Computed values

compound, symmetry, case, theory, remark, result
InBiBa2Se5, "Cmc2_1, orthorhombic", -, "r²SCAN, of the electrons alone, at long wavelengths", -, linear birefringence 0.257; refractive index n 2.711
GaY3O6, "Cmc2_1, orthorhombic", -, "r²SCAN, harmonic", -, "lowest Γ-point optical phonon frequency (r2SCAN, negative if imaginary) 93 cm^-1; frequency of the top phonon branch at Γ at the r2SCAN level, ignoring LO-TO splitting 676 cm^-1; min. cell-doubling phonon freq. (r2SCAN, imaginary as negative) 72 cm^-1; r2SCAN imaginary soft-mode frequency (most negative value, 0 if none) 0 cm^-1; maximum phonon frequency (r2SCAN) 693 cm^-1; avg. phonon freq. (DFT, r2SCAN) 338 cm^-1"
KCs2, "I4/mmm, tetragonal", non-spin-polarized, r²SCAN+rVV10, -, mean atomic volume 101.8 Å³ per atom
Ca4FeAl5Si6O24(OH)2, Pm, -, r²SCAN+U, -, K0 127 GPa
Hf2Ba3O7, "I4/mmm, tetragonal", -, BSE on r²SCAN, -, O K-edge XLD 1.23 Mb; E_CBM − E_peak for the first O K-edge XANES peak (BSE) 0.0 eV
AsTeSe2, "P1, triclinic", -, HSE, -, magnetic moment per atom 0.00 Bohr magnetons per atom
ScCrO3, Pnma, (121) surface, r²SCAN+U, -, valence band maximum below the vacuum level 5.64 eV
V2Ta2BaO11, "R-3m, rhombohedral", -, "r²SCAN with independent particles and HSE06's gap, where absorption reaches 1 per μm", 0.40 eV above the gap, photon energy at which the absorption coefficient reaches 1 μm⁻¹ 4.51 eV
MgCu2SiTe4, "I-42m, tetragonal", -, r²SCAN+rVV10, -, mean atomic volume 27.4 Å³ per atom
Ga9Ag2Y3, "Immm, orthorhombic", -, r²SCAN, -, density ρ 6.97 g/cm³; formation energy ΔEcp relative to the most competing phases 16 meV per atom; atomization energy per atom 3.61 eV/atom; density of states at the Fermi energy 0.41 per eV per atom
ScAlO3 perovskite, Pnma, -, r²SCAN+rVV10, -, magnetic moment per atom 0.00 Bohr magnetons per atom
Bi3AgO6, "P2/m, monoclinic", (10-1) facet, r²SCAN, may be polar, γ_surf 0.70 J/m2
Tl2CdGePo4, "I-42m, tetragonal", -, r²SCAN+rVV10, -, mean atomic volume 33.3 Å³ per atom
Sc5Si2Te, "Cmcm, orthorhombic", -, r²SCAN+rVV10, -, magnetic moment per atom 0.00 Bohr magnetons per atom
PtCeSi2, "Cmcm, orthorhombic", (101) facet, r²SCAN, -, E_vac − EF 4.05 eV
Ga4Co, "R-3m, rhombohedral", -, "r²SCAN, with independent particles", -, film extinction coefficient at 193 nm 2.09; index of refraction of the film at 193 nm 0.94
V2LuO6, "P-1, triclinic", -, r²SCAN+U, -, formation energy per atom -2.87 eV/atom
Sn2Te3, "R-3m, rhombohedral", -, Boltzmann equation in r²SCAN+rVV10, -, mean fractional phonon linewidth at room temperature from r²SCAN Boltzmann transport calculations 2.07 %
ScCuBa2O4, "P4/mmm, tetragonal", "gap: HSE06, wavelength: 589, thickness: 500", "r²SCAN with independent particles and HSE06's gap, at long wavelengths", -, static refractive index in the independent-particle approximation 2.03; independent-particle birefringence Δn in the long-wavelength limit 0.010
Cr2MnSe2S2, "F-43m, cubic", -, r²SCAN, -, maximum zone-center phonon frequency without the nonanalytic correction 346 cm^-1; fraction of the total IR intensity in the strongest line 65 %; maximum IR mode intensity 1113 km/mol per formula unit; total IR intensity per unit volume 12.34 km/mol per Å³; wavenumber of the most intense infrared absorption band 293 cm^-1
Zn3BeSe4, P-43m, -, r²SCAN, -, K0 68 GPa
TlBS2, "R-3m, rhombohedral", -, HSE, -, calculated minimum direct band gap 2.61 eV; calculated Eg^SOC 2.34 eV
Er2Rh3Si, R-3m, -, GGA-PBEsol, -, elastic shear modulus 66 GPa; Young's modulus E 174 GPa
Hg2CuBSe4, "I-4, tetragonal", -, HSE, -, calculated minimum direct band gap 0.76 eV
SnMn3H, "Pm-3m, cubic", -, "r²SCAN+DMFT at 600 K with a fixed double counting, paramagnetic, with an assumed rate for phonons", -, electrical resistivity ρ of the paramagnetic phase at 600 K from DMFT 243 uOhm cm
ZrNF, P21/c, -, r²SCAN+rVV10, -, elastic shear modulus 69 GPa; Young's modulus E 181 GPa
Ni5Zn2Sn, I4/mmm, -, "the bands' velocities (r²SCAN, with PBEsol's spin-orbit correction)", -, unscreened plasma frequency ωp from the r²SCAN functional 4.83 eV
Cu3PSe4, "I-42m, tetragonal", temperature: 300, r²SCAN, -, "κph ∥ c (300 K, BTE, r2SCAN) 3.22 W/(m·K)"
Al5As3S3, "Cm, monoclinic", -, r²SCAN+rVV10, -, density ρ 3.05 g/cm³; formation energy ΔEcp relative to the most competing phases 55 meV per atom; atomization energy per atom 4.23 eV/atom
Gd3As2Te, "P-3m1, trigonal", -, r²SCAN, -, phonon MFP at 50% of cumulative κL at room temperature from the Boltzmann transport equation with r2SCAN 58.5 nm; four-phonon (4ph) share of scattering among the phonons responsible for heat transport at room temperature from the Peierls–Boltzmann equation in r2SCAN 8.7 %
CeTa2O6, P4/mmm, -, r²SCAN, -, density ρ 7.98 g/cm³; formation energy ΔEcp relative to the most competing phases 41 meV per atom; atomization energy per atom 7.36 eV/atom; density of states at the Fermi energy 0.60 per eV per atom
Zn2SiS4, "I-42m, tetragonal", -, B3LYP, -, magnetic moment per atom 0.00 Bohr magnetons per atom